Formula & Method & Remark & E_seg relative to the most stable bulk Rh site (negative = bound) [eV] \\
\hline
C GB diffusion in fcc Rh (along the Σ3(111)[1-10] STGB) & RPBE & the same calculation in r2SCAN missed its lab check & 0.00 \\